PET-OMAD-S (machine-learned potential) gives Na3LiH4 in Pm-3m an incompressibility of 24 GPa. PET-OMat-S (machine-learned potential) gives CoNiCu in I4mm an incompressibility of 175 GPa. MEAM (force field) gives Fe5Ni in R-3m an incompressibility of 138 GPa. rev-vdW-DF2 predicts that S in Pm-3m has an incompressibility of 85 GPa. Experiment gives S (Fddd) a bulk modulus of 7.61 GPa (298 K). MACE-MPA-0 (machine-learned potential) gives NaLiTaNbO6 in R3 an incompressibility of 74 GPa. SevenNet-l3i5 (machine-learned potential) predicts that CoNiPtSi6 in Imm2 has an incompressibility of 150 GPa. DFT-PBEsol gives ZrTiSi2N4O2 in P1 an incompressibility of 111 GPa. SevenNet-l3i5+D3(BJ) (machine-learned potential) gives BiSbSeTe2 in R3m an incompressibility of 43 GPa.